Computed values

Compound, Symmetry, System, Method, Directionally averaged hole effective mass (harmonic mean) [m₀], E_strain [meV per atom], Direction-averaged in-plane stress σ_ip (positive for tension) [GPa]
LaLuTaNbO8, P2, -1% biaxial strain in the (010) plane, r2SCAN, 2.022, 2.884, -3.327